Calculated properties

a P vacancy near the interface of Al2O3 on In-terminated InP(001), 4.9 Å into the InP from interface 2, the lower cation-terminated (001) face of InP against Al2O3, at a site bonded to 4 In by DFT-r2SCAN (remark: one site in one model; shallow levels aren't counted) -> stable charge state at the VBM of InP 3 e, charge state with the lowest formation energy for E<sub>F</sub> at the CBM of InP -1 e